{"compound": "c-indium sesquioxide", "system": "Cd_In, In(C2) site, q = -1, without phonon-carrier scattering, n_def = 1e20 cm⁻³", "method": "HSE06 (partly with r²SCAN force constants) + T-matrix and Boltzmann transport", "remark": "the same calculation in r2SCAN missed its lab check on dopants that give free carriers; the defect's scattering is probably a little low", "lattice thermal conductivity at 300 K (with only the defect's force-constant change) [W/(m K)]": 12.3}
{"compound": "a-Ta2O5 (4.7 OH/nm²)", "system": "O atom (in C2H3O2; bonded to C; accepting an H bond from O) of reacted acetic acid (split into C2H3O2 (on Ta) and H (on O)), 0.79 nm⁻² coverage", "method": "r²SCAN ΔSCF on r²SCAN+rVV10 geometries", "remark": "its lab check passed, but had no case like this; one small patch, and a learned potential made the glass; the surface is metastable, as it has a lower form; other products may be lower", "core-level O 1s binding energy (from the vacuum level of the adsorbate-free surface, calibrated to one measured line) [eV]": 536.28, "core-level O 1s binding-energy shift (relative to the substrate's own line) [eV]": 1.05, "initial-state part of the O 1s shift (relative to the substrate's own line) [eV]": -0.33, "final-state (screening) part of the O 1s shift (relative to the substrate's own line) [eV]": 1.38}
{"compound": "baddeleyite-type hafnium dioxide", "system": "(Ti_Hf + N_i) complex, net magnetization 1 μB (q = +2), 0 μB (q = +1)", "method": "DD-r²SCAN", "remark": "a lower electronic state was found; the host also self-traps holes; such barriers missed their lab check, and real ones can be far lower", "classical capture barrier from the configuration-coordinate curves (hole capture at charge +1) [eV]": 0.07, "Marcus capture barrier (hole capture at charge +1) [eV]": 0.01}
{"compound": "4H-SiC(000-1), with one H on each top C atom, after replacing 9.2 H per nm² by F", "system": "reaction H(surface) + HF(g) → F(surface) + H2(g), 0.98 nm² cell", "method": "HSE06//r²SCAN+rVV10", "remark": "r2SCAN+rVV10 missed its lab check on metals; a rebuilt layer, which a real surface needn't reach; on the hexagonally stacked one of this polytype's two terraces; this coverage is unstable against its neighbours, or a lower structure was missed", "mean reaction energy (from zero up to this coverage) [eV]": 0.55, "mean reaction energy (from 6.1 per nm² up to this coverage) [eV]": 0.15}
{"compound": "the reaction Co(CO)3(NO)* → Co(CO)2(NO)* + CO* on Al/Co-terminated CoAl(110) precovered with 17.6 Co per nm²", "system": "0.91 nm² cell", "method": "harmonic transition-state theory on rev-vdW-DF2", "remark": "this method missed its lab check on clean surfaces' barriers; only an estimate, as no saddle converged; may be too fast, as any rise to the separated fragments isn't counted; further bonds break past the saddle", "log10 of the reaction probability per collision from the gas (300 °C)": 0.0}
{"compound": "alpha-germanium", "system": "Co_Ge, charge-neutral, 1 unpaired spin", "method": "PBEsol", "remark": "from a small supercell, whose images affect the defect strongly; the host's gap nearly or wholly closes in this functional; sensitive to a small gap between the defect's levels", "stretching force constant between Co and Ge (the 3 nearest Ge) [eV/Å²]": 7.4, "stretching force constant between Co and Ge (the 4th nearest Ge) [eV/Å²]": 8.0}
{"compound": "polar orthorhombic (Pca21) Hf0.5Zr0.5O2 with C on 3.12% of the anion sites and compensating vacancies on 3.12% of the O sites", "system": "stress-free, one quasi-random Hf16Zr16C2O60 cell, single domain, axis 1 the long one and 3 along the polarization as counted from fluorite", "method": "PBEsol", "remark": "not checked against measurements", "piezoelectric constant e33 [C/m²]": -0.77, "piezoelectric constant e31 [C/m²]": -0.82, "piezoelectric constant e32 [C/m²]": -1.06, "piezoelectric constant e15 [C/m²]": -0.03, "piezoelectric constant e24 [C/m²]": 0.89}
{"compound": "pristine Cu(111)", "system": "one impact of a neutral 5 eV F atom, at normal incidence, lateral offsets 0.71 Å and 1.90 Å from two Cu atoms at the top, surface at 0 K, at F_max on the projectile", "method": "RPBE on r²SCAN geometries", "remark": "not checked against measurements; one trajectory, not a mean", "potential energy (relative to the slab at rest and the projectile far away) [eV]": 2.38}
{"compound": "reaction Si3H8* → SiH3SiH2* + SiH3* on Ru/Si-terminated CsCl-type RuSi(110) precovered with 3.1 PF3 per nm²", "system": "A = 0.97 nm²", "method": "RPBE//rev-vdW-DF2", "remark": "an adsorbate has partly split; it may split as it lands; the saddle has no imaginary mode on a rigid slab; the barrier may be too low, as DFT didn't follow the whole path", "activation barrier from the adsorbed reactant [eV]": 1.02}
{"compound": "wurtzite aluminium nitride", "system": "(Be_Al + Mg_Al) complex, energetically preferred configuration in each charge state", "method": "HSE06", "remark": "the pair may not be bound; not checked against measurements", "lowest principal value of the elastic dipole (positive if it expands the crystal) (charge -2, Fermi level at the valence band top) [eV]": -10.8, "middle principal value of the elastic dipole (positive if it expands the crystal) (charge -2, Fermi level at the valence band top) [eV]": 9.7, "highest principal value of the elastic dipole (positive if it expands the crystal) (charge -2, Fermi level at the valence band top) [eV]": 10.1}
{"compound": "initially bare Si(100), with buckled dimers (p(2×2)), after adding 13.5 F per nm²", "system": "one impact of a neutral 35 eV Ar atom, incident along the normal, aimed at a point 0.1 Å from the highest Si atom, on a line that passes 1.30 Å from F 0.8 Å above the top and 1.50 Å from F 0.6 Å above the top, slab at 0 K, depths below the host's highest atom, negative above it", "method": "r²SCAN molecular dynamics", "remark": "one trajectory, not a mean", "distance from the projectile to its nearest atom (at 53 fs) [Å]": 2.68, "distance from the projectile to its nearest atom (at 73.4 fs) [Å]": 2.53, "distance from the projectile to its nearest atom (at 92.7 fs) [Å]": 2.84, "distance from the projectile to its nearest atom (at 111.5 fs) [Å]": 3.32}
{"compound": "hafnium zirconate", "space_group": "Pc", "system": "Co_Hf, polar orthorhombic phase, Hf and Zr in alternate (001) planes, charge +1, spin 1, about C1 symmetry, nucleus: O with 2 Hf at 2.01 to 2.23 Å and 1 Zr at 2.16 Å, 4.01 Å from the atom with the most spin", "method": "HSE06", "remark": "a lower, rearranged state exists; the ground state is unsure", "isotropic ¹⁷O hyperfine coupling a [MHz]": -4.05, "axial ¹⁷O hyperfine coupling b (A∥ = a + 2b) [MHz]": -3.63, "quadrupole coupling eQVzz/h of ¹⁷O [MHz]": 1.72, "field-gradient asymmetry η": 0.47, "net spin on the atom (in its Voronoi cell) [electrons]": 0.039, "net s spin on the atom (in its PAW sphere) [electrons]": 0.001}
{"compound": "reaction intermediate of HF attack, with H3O⁺, on the W-O bond of the WO3 model cluster WO2(OH)-OWO2OH in water", "system": "3 further explicit waters, etchant at 1 mol/L, its parts already together, a path on which the metal first binds the new group; at this point: with the bond whole and a new group other than water on the metal", "method": "ωB97M-V/SMD//B3LYP-D4", "W-O Wiberg bond order (bond to the leaving group)": 0.71, "intrinsic atomic orbital charge on the central W [e]": 2.11, "intrinsic atomic orbital charge on the leaving O [e]": -0.79, "W-F Wiberg bond order (new bond)": 0.61}
{"compound": "adsorbed AlH(CH3)I on the Al/Cu-terminated (001) facet of the η2 phase of CuAl (lattice parameters a > c > b)", "method": "detailed balance with unit sticking on optB88-vdW//rev-vdW-DF2", "remark": "the same calculation in rev-vdW-DF2 missed its lab check on binding energies", "log10 of the desorption rate constant in s⁻¹ (200 °C)": -5.4, "log10 of the desorption rate constant in s⁻¹ (300 °C)": -1.4, "log10 of the desorption rate constant in s⁻¹ (400 °C)": 1.4}
{"compound": "fluorinated wurtzite ZnO(10-10), with 11.9 F per nm²", "system": "Cl atom (in Cl2HSi; bonded to Si; Cl-Si 2.03 Å) of reacted SiHCl3 (split into Cl2HSi (on O) and Cl (on Zn)), coverage 0.75 per nm²", "method": "PBEsol ΔSCF on r²SCAN+rVV10 geometries", "remark": "its lab check passed, but had no case like this; the surface is metastable, as it has a lower form; other products may be lower", "core-level Cl 2p3/2 binding energy (from the vacuum level of the adsorbate-free surface, calibrated to one measured line) [eV]": 206.52}
{"compound": "Bi substituting for Ti in amorphous Ti38B25N37", "system": "averaged over sites", "method": "RPBE on r²SCAN geometries", "remark": "not checked against measurements; a learned potential made the glass", "substitution energy (against bulk Bi and bulk Ti) [eV]": 5.47}
{"compound": "amorphous indium gallium zinc oxide with an atomic ratio of In:Ga:Zn = 1:3:2", "system": "O atom (bonded to 1 Ga and 2 Zn; 3.75 Å from the defect) at interstitial H (charge +1; as a hydroxyl; nearest metals Ga at 2.4 Å, Zn at 2.6 Å, Ga at 2.7 Å, Ga at 2.9 Å and Zn at 3.0 Å)", "method": "r²SCAN", "remark": "not checked against measurements; a learned potential made the glass; without the cell's charged background, about 0.2 eV higher per unit of positive charge; with the core hole its sign may differ", "initial-state O 1s binding-energy shift (relative to its element's mean in the defect-free film) [eV]": -0.23, "initial-state O 1s binding-energy shift (relative to the same atom without the defect) [eV]": 0.03}
{"compound": "PtSi", "space_group": "Pnma", "system": "free-standing 1.35 nm diameter [010] nanowire, 34 atoms per repeat, as Pt17Si17", "method": "PBEsol on rescaled r²SCAN geometries", "remark": "this method missed its lab check on elements' work functions", "work function [eV]": 4.87}
{"compound": "alpha-quartz SiO2", "space_group": "P3221", "system": "C on Si's site next to Zr on Si's site, in its lowest form at each charge", "method": "DD-r²SCAN", "remark": "not checked against measurements", "lowest principal value of the elastic dipole (positive if it expands the crystal) (charge 0) [eV]": -7.1, "middle principal value of the elastic dipole (positive if it expands the crystal) (charge 0) [eV]": -2.4, "highest principal value of the elastic dipole (positive if it expands the crystal) (charge 0) [eV]": 6.5}
{"compound": "CH3C(O)OOH + SiF3(SiF3) → CH3COOH + SiF3(OSiF3) (in water)", "system": "1 M in pure H2O, no dissociation, no explicit solvent waters", "method": "LC-ωPBE-D3(BJ)/SMD//B3LYP-D4", "remark": "checked against only a few measurements", "Gibbs energy of reaction at 25 °C [kJ/mol]": -574.8}
{"compound": "ZrO2 (polar orthorhombic Pca2₁) doped with Ca on 6.25% of the cation sublattice and charge-balanced by vacancies on 3.12% of O sites", "system": "biaxially strained (+2%) (001) film, one Zr30Ca2O62 special quasi-random supercell, monodomain state, direction 1 the long axis and direction 3 the polar axis, with P measured from fluorite", "method": "PBEsol", "remark": "not checked against measurements; the polar phase is strongly distorted; functionals disagree widely", "piezoelectric constant d33,f of a clamped film (along its normal) [pm/V]": -4.37}
{"compound": "one F atom on free-standing graphene with a divacancy whose 4 rim atoms each carry one H", "method": "r²SCAN+rVV10", "remark": "the highest hop lies on one face, not in the crossing", "zero-point correction to the barrier to pass through the sheet from where it lands [eV]": -0.04}
{"compound": "zinc-blende ZnTe", "system": "P_Te, -1 charge state, 1 × 10²⁰ defects per cm³, excluding phonon scattering by free carriers", "method": "HSE06 (partly with r²SCAN force constants) + T-matrix and Boltzmann transport", "remark": "the same calculation in r2SCAN missed its lab check on dopants that give free carriers; the defect's scattering is probably a little low", "mean phonon-defect scattering rate (0.5 THz) [ns⁻¹]": 0.067, "mean phonon-defect scattering rate (1 THz) [ns⁻¹]": 1.4, "mean phonon-defect scattering rate (1.5 THz) [ns⁻¹]": 12, "mean phonon-defect scattering rate (2 THz) [ns⁻¹]": 51}
{"compound": "a-In-Ga-O (cation ratio In:Ga = 1:2)", "system": "Ga atom (bonded to 4 O; 2.93 Å from the defect) at an O vacancy holding one H (charge +1; as H on metal; the missing O was bonded to 3 Ga; nearest metals Ga at 1.9 Å, Ga at 2.3 Å, Ga at 2.7 Å, Ga at 2.9 Å and Ga at 2.9 Å)", "method": "LAK on r²SCAN geometries", "remark": "such values missed their lab check; a learned potential made the glass", "quadrupole coupling C_Q of ⁷¹Ga [MHz]": 22.9}